Computed values

RPBE predicts that Pt2NiCuAl5 [P3m1] (at 3 GPa) has an average DOS within approximately ±0.2 eV of the Fermi level of 0.526 states/eV per atom. PW91 gives Sn₂HfTiO₆ [#38] a V/N of 14 Å³/atom. PET-OMat-S (machine-learned potential) gives Ga₅AlSb₆ [#146] (remark: without LO-TO splitting) an ω_max(Γ) of 291 cm-1. DFT (PBEsol) predicts that Hf₄Zr₂CS₅ [#8] has an average DOS within approximately ±0.4 eV of the Fermi level of 0.409 states/eV per atom. PET-MAD-S 1.6 (machine-learned potential) predicts that Rb₂NaSbCl₆ [#225] has a V/N of 30 Å³/atom. SevenNet-l3i5 (machine-learned potential) predicts that AuCu₉In₂ [#156] has a V/N of 14 Å³/atom. DFT (PBE) gives Hf₂SiN₄ [#122] (+1.2% biaxial strain in the (001) plane) a V/N of 13 Å³/atom. DFT (r2SCAN) gives Li3InMn2O6 [C2/m] a total magnetic moment per atom of 0.0 Bohr magnetons per atom. MACE-MPA-0 (machine-learned potential) predicts that FeCo7 [Pmm2] has a V/N of 11 Å³/atom. DFT (PBE) predicts that AgZn2InSe4 [Cm] has a formation energy from the elements of -0.5 eV/atom. DFT (PBEsol) gives WCrO₆ [#123] a cell parameter a of 3.727 Å, a cell length c of 7.371 Å, a D_calc of 5.383 g cm⁻³ and a mean NN distance of 1.834 Å. PET-MAD-S 1.6+D3(BJ) (machine-learned potential) predicts that CaMgZn4As4 [P2/m] (+1.5% shear strain between [100] and [010]) has an E(ε) − E(0) of 0.330 meV/atom and a shear stress component of 0.342 GPa. MACE-MPA-0 (machine-learned potential) predicts that W₂VCrN₄ [#25] has a V/N of 9 Å³/atom. GW (G0W0@PBE) predicts that Ga₃PAs₂ [#9] (+2.25% biaxial strain in the (010) plane) has a calculated band-gap energy of 1.2 eV. PET-OMAD-S (machine-learned potential) predicts that ordered GaAs₀.₂₅Sb₀.₇₅ [#38] (remark: without LO-TO splitting) has an ω_max(Γ) of 229 cm-1. DFT (PBEsol) gives rutile VO2 [P42/mnm] (+2% biaxial strain in the (001) plane) (remark: doubtful) an E(ε) − E(0) of 10.03 meV/atom.